Calculated properties

* monoclinic HgPbBaO₂Br₂ (Cm), (010) surface plane, slab thickness = 10.3 Å: MACE-MPA-0+D3(BJ) (machine-learned potential) surface energy per unit area 0.5 J/m2
* NbTe₂, substitutional iron on the niobium site in a sheet, 1 out of 12: r2SCAN+rVV10 (remark: doubtful: the cells may be in different spin or electronic states, so their differences needn't come from the stated change) vacuum work function 5.0 eV
* monoclinic TlMoOI₄ (C2), 2D sheet, thickness of 2 layers: PBEsol+DMFT (remark: not the ground state) largest long-lived d-shell local moment in the paramagnetic state 0.929 μ_B, largest instantaneous d-shell moment m_inst 1.793 μ_B
* rhombohedral AlGa₃N₃P (R3m): HISS theoretical largest energy gap near the Fermi level 1.440 eV, theoretical energy of the lowest unoccupied state relative to the highest occupied state 1.440 eV